Calculations on BaYb₂I₆ in P3̄1m, No. 162 with r²SCAN+rVV10 yield a theoretical least direct gap of 1.06 eV and a theoretical band gap with spin-orbit coupling of 0.53 eV.

Calculations on CaMgSnF₆ in P312, No. 149 with HSE yield a theoretical least direct gap of 5.40 eV, a theoretical band gap with spin-orbit coupling of 5.30 eV and a theoretical least direct gap with spin-orbit coupling of 5.35 eV.

With HSE, we obtain for cubic CdO₂ a theoretical least direct gap of 3.19 eV and a theoretical band gap with spin-orbit coupling of 3.15 eV.

With HSE, we obtain for C₁₂H₁₈Co₃N₄O₁₈ in P1̄, No. 2 a theoretical least direct gap of 3.09 eV.

Calculations on TlYMgBr₆ in P3̄1c, No. 163 with HSE yield a theoretical least direct gap of 4.48 eV, a theoretical band gap with spin-orbit coupling of 4.30 eV and a theoretical least direct gap with spin-orbit coupling of 4.30 eV.

With HSE, we obtain for Bi6SiTe10 in R-3m a theoretical least direct gap of 0.91 eV and a theoretical band gap with spin-orbit coupling of 0.00 eV.

With r²SCAN+rVV10, we obtain for C₁₀H₁₄CrN₂NaO₈ in C2/c, No. 15 a theoretical least direct gap of 3.61 eV.

Calculations on C₆H₁₃N₁₅O₅ in P1̄, No. 2 with HSE yield a theoretical least direct gap of 3.94 eV and a theoretical band gap with spin-orbit coupling of 3.91 eV.

Calculations on TiSeS in R3m with HSE yield a theoretical least direct gap of 0.67 eV and a theoretical band gap with spin-orbit coupling of 0.00 eV.

Calculations on Na₂TiSb₂Se₆ in C2/m, No. 12 with HSE yield a theoretical least direct gap of 0.93 eV, a theoretical band gap with spin-orbit coupling of 0.84 eV and a theoretical least direct gap with spin-orbit coupling of 0.90 eV.

Calculations on RbCuMgSe2 in Cmme with HSE yield a theoretical least direct gap of 3.33 eV and a theoretical band gap with spin-orbit coupling of 3.29 eV.

With GW (G0W0@r²SCAN), we obtain for Sr₂AlRuO₆ in Fm3̄m, No. 225 a theoretical least direct gap of 1.93 eV, a quasiparticle weight at valence top of 0.71 and a quasiparticle weight at conduction bottom of 0.71.

With HSE, we obtain for TlNdSe2 in R-3m (remark: 4f levels left out) a theoretical least direct gap of 2.44 eV, a theoretical band gap with spin-orbit coupling of 1.61 eV and a theoretical least direct gap with spin-orbit coupling of 2.28 eV.

Calculations on CsRb(NH2)2 in Pm with HSE yield a theoretical least direct gap of 3.43 eV and a theoretical band gap with spin-orbit coupling of 3.41 eV.

Calculations on RbK₂TlBr₆ in R3, No. 146 with HSE yield a theoretical least direct gap of 2.99 eV, a theoretical band gap with spin-orbit coupling of 2.81 eV and a theoretical least direct gap with spin-orbit coupling of 2.87 eV.

With r²SCAN+rVV10, we obtain for CuClF10 in P21/c a theoretical least direct gap of 0.46 eV.

With HSE, we obtain for (BIBr₂)(BI₃) in Pm, No. 6 a theoretical least direct gap of 3.74 eV, a theoretical band gap with spin-orbit coupling of 3.39 eV and a theoretical least direct gap with spin-orbit coupling of 3.45 eV.

With HSE, we obtain for LiBaMoN₃ in Cmcm, No. 63 a theoretical least direct gap of 1.69 eV and a theoretical band gap with spin-orbit coupling of 1.42 eV.

Calculations on RbCe(CO₃)₂ in C2/c, No. 15 with HSE yield a theoretical least direct gap of 4.41 eV.

Calculations on Co₂(SO₄)₃ in Pbcn, No. 60 with HSE yield a theoretical least direct gap of 2.53 eV.

With HSE, we obtain for Ra₂EuBiO₆ in R3̄, No. 148 a theoretical least direct gap of 3.47 eV.

With HSE, we obtain for Cs6SrCl8 in R-3 a theoretical least direct gap of 6.15 eV and a theoretical band gap with spin-orbit coupling of 6.05 eV.

Calculations on BiCdInS4 in Imma with HSE yield a theoretical least direct gap of 2.31 eV, a theoretical band gap with spin-orbit coupling of 1.39 eV and a theoretical least direct gap with spin-orbit coupling of 2.30 eV.

Calculations on BaSrCuO₃ in Imm2, No. 44 with HSE yield a theoretical least direct gap of 3.23 eV.